Computed values

tetragonal In1 V2 in I4/mmm by DFT (LDA) → average DOS within approximately ±0.2 eV of the Fermi level 0.700 states/eV per atom, mean carrier speed at the Fermi energy 3.482 10⁵ m/s
cubic Al1 Cu2 Ti1 in Fm$\bar{3}$m, +1% (110) biaxial strain by r²SCAN-L → average DOS within approximately ±0.2 eV of the Fermi level 0.432 states/eV per atom, mean carrier speed at the Fermi energy 4.882 10⁵ m/s, strain energy per atom 2.114 meV/atom, mean in-plane stress (negative in compression) 2.687 GPa
1T-chromium diselenide by AM05+SOC → average DOS within approximately ±0.2 eV of the Fermi level 0.624 states/eV per atom, highest spin magnetic moment among all atomic sites 2.514 Bohr magnetons, maximum magnitude of the site-projected orbital moment 0.023 Bohr magnetons
tetragonal Cu1 In4 Pd1 in I422 by SCAN+rVV10 (remark: doubtful) → average DOS within approximately ±0.2 eV of the Fermi level 0.357 states/eV per atom